Simulation summary

InAg7S4 [C2/m] by GGA-PBEsol -> crystal density 5.928 g/cm^3, average nearest-neighbour interatomic distance 2.391 Å, lattice parameter a 8.913 Å, b lattice parameter 6.282 Å, lattice parameter c 10.74 Å, ∠(a, c) of the conventional cell 111.6 deg
Ge<sub>4</sub>NF<sub>4</sub>Cl [Cm] by rVV10 -> crystal density 3.421 g/cm^3, average nearest-neighbour interatomic distance 1.997 Å, lattice parameter a 10.16 Å, b lattice parameter 8.058 Å, lattice parameter c 4.935 Å, ∠(a, c) of the conventional cell 91.42 deg